First-principles data

We ran GGA-PBEsol on germanium atoms randomly occupying aluminum lattice sites in NiAl (Pm-3m, no. 221) (6.1 defects per 100 lattice sites, i.e. 12% of the Al sublattice) and found that its N(EF) is 0.39 states/(eV atom).
When a free-standing (10-11) slab, 1.9 nm thick, of Re (P63/mmc, no. 194) (18 atomic layers thick, outermost Re layer on each side 0.35 Å from the subsurface layer before relaxation) is calculated with RPBE on rescaled r²SCAN geometries, the N(EF) is 0.895 states/(eV atom).
When a free-standing (100) slab, 1.16 nm thick, of Mo3Si (Pm-3n, no. 223) (9 atomic layers thick, with two Mo/Si-terminated surfaces) is calculated with RPBE on rescaled r²SCAN geometries, the N(EF) is 0.614 states/(eV atom).
We ran PBEsol on rescaled r²SCAN geometries on a free-standing (110) slab, 1.6 nm thick, of Ta2Si (I4/mcm, no. 140) (atomic layers: 15, termination: Ta on Si (both surfaces), as-cut outer layer spacing: 0.75 Å) and found that its N(EF) is 0.750 states/(eV atom).
When a free-standing (110) slab, 4.8 nm thick, of CuAl2 (I4/mcm, no. 140) (45 atomic layers, symmetric Al termination, as-cut d12 = 1.35 Å to the subsurface Al layer) is calculated with PBEsol on rescaled r²SCAN geometries, the N(EF) is 0.344 states/(eV atom).
We ran GGA-PBEsol on tantalum atoms randomly occupying ruthenium lattice sites in Ru (P63/mmc, no. 194) (defect-to-lattice-site ratio 3.1:100) and found that its N(EF) is 0.81 states/(eV atom).
We ran GGA-PBEsol on zinc atoms randomly occupying aluminum lattice sites in Al3Sc (Pm-3m, no. 221) (12.0 defects per 100 lattice sites, i.e. 16% of the Al sublattice) and found that its N(EF) is 0.33 states/(eV atom).
We ran r²SCAN on a free-standing (111) slab, 0.87 nm thick, of TiSi2 (Fddd, no. 70) (axes labelled so that a is shortest and c longest, 14-layer slab, both surfaces Si-terminated, cut plane 0.28 Å above the next Si layer, 4.4 O atoms/nm² in an ordered overlayer on the upper surface) (remark: partly reconstructed from the ideal cut) and found that its DOS(EF) normalised by the number of atoms in the conductor is 0.488 states/(eV atom).